Calculated properties

Crystal	Symmetry	Case	Theory	Remark	Result
Si₃N₄ (amorphous, surface NH₂: 4.3 nm⁻², surface NH: 4.3 nm⁻²)	-	band of the umbrella of CH3 bonded to Si (3 modes per cell) at the reacting site after the step N-H* + SiMe3(NMe2) → N-SiMe3* + HNMe2, 1.2 nm² supercell	rev-vdW-DF2	such values missed their lab check in r2SCAN+rVV10; one small patch, and a learned potential made the glass; the product may have lower forms	intensity-weighted mean harmonic frequency 1227 cm^-1
alpha-Al2O3	R-3c	C on O's site next to Hf on Al's site, in its lowest form at each charge	r2SCAN	not checked against measurements	transition level ε(0/-1) measured from the VBM 3.86 eV; linear pressure coefficient of ε(0/-1) − E_VBM 12 meV/GPa; d[EC − ε(0/-1)]/dP 37 meV/GPa